DFT results

## 3C-SiC in F-43m, vacancy of Si next to interstitial H, 3C polytype, charge -1, spin 1, about C3v symmetry, nucleus: C with 1 H at 1.10 Å and 3 Si at 1.86 Å, 3.31 Å from the atom with the most spin
DD-PBE0 on HSE06 geometries results
carbon-13 contact hyperfine coupling: -5.05 MHz
¹³C anisotropic hyperfine parameter b (A∥ = a + 2b): -0.10 MHz
site spin magnetisation (Voronoi-cell integration): 0.006 electrons

## wurtzite AlN in P63mc, interstitial C, charge +3, spin 1/2, about C3v symmetry, nucleus: C with 3 N at 1.46 to 1.47 Å and 3 Al at 2.24 to 2.25 Å, part of the defect and with the most spin
DD-PBE0 on HSE06 geometries results
remark: this charge is never the stable one; a lower, rearranged state exists
carbon-13 contact hyperfine coupling: 275 MHz
¹³C anisotropic hyperfine parameter b (A∥ = a + 2b): 57.4 MHz
site spin magnetisation (Voronoi-cell integration): 0.514 electrons